Calculated properties

Q: What does r²SCAN+rVV10 give for polar orthorhombic (Pca21) HfO2 with La on 12.5% of the cation sites and compensating vacancies on 3.12% of the O sites ((001) film at 0% biaxial strain, one quasi-random Hf28La4O62 cell, uniform polarization reversal with oxygen crossing the cation planes, through Pbcm) (remark: not checked against measurements; includes an atom's hop to another site)?
A: The switching barrier is 187.1 meV per formula unit, the energy of the reversed state relative to the start, with the dopants left in place is 57.3 meV per formula unit and the spontaneous polarization (half the charge switched along c) is 73.7 μC/cm².

Task: estimate the rev-vdW-DF2 result for (CH3)3CNH2 adsorbed on Rh(111) precovered with 1.9 (EtCp) per nm² (1.57 nm² cell).
Answer: net Bader charge on the adsorbate 0.13 e, work function change on adsorption -0.29 eV and highest harmonic wavenumber of the adsorbate 3339 cm-1

Q: What does PBEsol ΔSCF on HSE06 geometries give for a Si atom (bonded to 1 B at 2.05 Å and 3 Si at 2.38 to 2.39 Å; bonded to the added B; 1.7 Å into the Si from the Si/SiO2 interface at the channel's upper face) at a Si dangling bond (backed by two Si and one O) with B in place of the Si (charge 0; 1.0 Å into the Si from the Si/SiO2 interface at the channel's upper face) in a stack of HfO2 on SiO2/Si(001) (remark: atoms' shifts narrowly missed their lab check; one small model of the interface; the frozen core made Si's shifts 12% too large in test molecules)?
A: The core-level Si 2p binding-energy shift (relative to the same atom without the defect) is -0.01 eV, the initial-state part of the Si 2p shift (relative to the same atom without the defect) is -0.02 eV and the final-state (screening) part of the Si 2p shift (relative to the same atom without the defect) is 0.01 eV.

Q: What does r²SCAN molecular dynamics give for one impact of a neutral 25 eV Ar atom on α-quartz SiO2(0001) slab carrying 9.7 geminal silanols per nm², onto which 2.8 HCl per nm² were placed (incident along the normal, on a line that passes 1.88 Å from Cl 2.1 Å above the top and 0.48 Å from H 0.6 Å above the top, slab at 0 K, at the moment of the greatest force on the projectile) (remark: the total energy wasn't well conserved; one trajectory, not a mean)?
A: The kinetic energy of the projectile is 10.87 eV.